DFT results

Formula  Space group  Functional  Volume [Å³/atom]
CoRh5V6O24  P1, No. 1  r²SCAN+U  10.3
Ge2SeS  P21/m, No. 11  optB86b-vdW  22.3